First-principles data

We ran HSE12s on Sr4Ti2MoRuO12 in I4/mmm (remark: doubtful: the reference from which the result counts may be unsound) and found that its energy relative to the composition-weighted average of Sr2TiRuO6 and Sr2TiMoO6 in their P4/mmm forms is -97.61 meV/atom. We ran r2SCAN+SOC on Zn replacing Al (site 4 of 4) in Al8Mo3 in C2/m, #12 (site fraction 1/24) and found that its density of states within about 0.4 eV of the Fermi energy is 0.268 states/eV per atom. We ran r2SCAN+rVV10 on Ge2Ni3Zr in P63/mmc, #194 and found that its density of states within about 0.4 eV of the Fermi energy is 0.594 states/eV per atom. When the (11-20) surface of Ga2Al2NP3 in R3m (7.3 Å film) is calculated with LDA (remark: doubtful: it includes the strain energy of another functional's geometry), the γ_surf is 0.7 J m⁻².